{"formula": "tetragonal intermetallic Mn₂AlPb", "sg": "I4mm", "case": "keeping the Mn₂AlGe lattice", "xc": "DFT-r2SCAN", "remark": "without LO-TO splitting", "highest-frequency Γ mode without LO–TO splitting [1/cm]": 488}
{"formula": "HgTlAs3O6", "sg": "R3", "xc": "HSE03", "remark": "without LO-TO splitting", "highest-frequency Γ mode without LO–TO splitting [1/cm]": 840}